compound & space group & case & theory & remark & result \\
\hline
bare Cu(111) & - & C atom (bonded to 3 H and N; one of 2 alike) of intact adsorbed Me2NNH2, coverage 1.14 per nm² & r²SCAN ΔSCF on r²SCAN+rVV10 geometries & not checked against measurements & initial-state part of the C 1s shift (relative to C bonded to 3 H and N in gaseous Me2NNH2, after adding the adsorbate-free surface's work function) 1.99 eV \\
pristine ruthenium (0001) substrate & - & C atom (bonded to 2 H and 2 C; one of 2 alike) of intact adsorbed tricarbonyl(1,3-cyclohexadiene)ruthenium, coverage 0.99 per nm² & r²SCAN ΔSCF on r²SCAN+rVV10 geometries & not checked against measurements; at best metastable, as a reacted form is lower & initial-state part of the C 1s shift (relative to C bonded to 2 H and 2 C in gaseous Ru(chd)(CO)3, after adding the adsorbate-free surface's work function) 0.65 eV \\
alpha-Al2O3 & R-3c & C on Al's site next to a vacancy of Al, charge -2, atom: C with 3 O at 1.29 Å, part of the defect & r²SCAN ΔSCF & such values missed their lab check & initial-state part of the C 1s shift (relative to C on Al's site at charge +1) -1.05 eV \\
bare, unpassivated (100) TiN & - & C atom (in C3H7Cl2Si; bonded to 2 H, C and Si) of reacted Si(nPr)Cl3 (split into C3H7Cl2Si (on Ti) and Cl (on Ti)), coverage 0.86 per nm² & r²SCAN ΔSCF on r²SCAN+rVV10 geometries & not checked against measurements; other products may be lower & initial-state part of the C 1s shift (relative to C bonded to 2 H, C and Si in gaseous Si(nPr)Cl3, after adding the adsorbate-free surface's work function) -1.65 eV \\
amorphous InGaZnO4 surface at a coverage of 6.9 OH per nm² & - & C atom (in C5HF6O2; bonded to O and 2 C; one of 2 alike) of reacted hexafluoroacetylacetone (enol) (split into C5HF6O2 (on Ga) and H (on O)), coverage 0.86 per nm² & r²SCAN ΔSCF on r²SCAN+rVV10 geometries & not checked against measurements; one small patch, and a learned potential made the glass; the surface is metastable, as it has a lower form; other products may be lower & initial-state part of the C 1s shift (relative to C bonded to O and 2 C in gaseous Hhfac, 1.23, 1.43 and 1.54 Å from its heavy neighbours) -0.34 eV \\
amorphous HfO2 surface at a coverage of 6.7 OH per nm² & - & C atom (in C2F3O2; bonded to 2 O and C) of reacted CF3COOH (split into C2F3O2 (on Hf) and H (on O)), coverage 0.84 per nm² & r²SCAN ΔSCF on r²SCAN+rVV10 geometries & not checked against measurements; one small patch, and a learned potential made the glass; other products may be lower & initial-state part of the C 1s shift (relative to C bonded to 2 O and C in gaseous CF3COOH) -0.99 eV \\
OH/H-terminated Si(100)-(2×1) (one of each per dimer, all OH on the same side of the dimer row) & - & C atom (in C5H2F6O2; bonded to 3 F and C; one of 2 alike) of reacted hexafluoroacetylacetone (enol) (inserted into a surface Si-Si bond), coverage 0.85 per nm² & r²SCAN ΔSCF on r²SCAN+rVV10 geometries & not checked against measurements; other products may be lower & initial-state part of the C 1s shift (relative to C bonded to 3 F and C in gaseous Hhfac, 1.34, 1.34, 1.34 and 1.52 Å from its heavy neighbours) -0.95 eV \\
TaN(100) (cubic, clean, distorted) & - & C atom (bonded to 3 H and Si) of intact adsorbed SiMe2(NMe2)2, coverage 0.65 per nm² & r²SCAN ΔSCF on r²SCAN+rVV10 geometries & not checked against measurements; the thin slab distorts; the surface is metastable, as it has a lower form; partly dissociated, with a bond stretched by over 18%; the slab is probably too thin, so it may be 0.4 eV off & initial-state part of the C 1s shift (relative to C bonded to 3 H and Si in gaseous SiMe2(NMe2)2, after adding the adsorbate-free surface's work function) 0.79 eV \\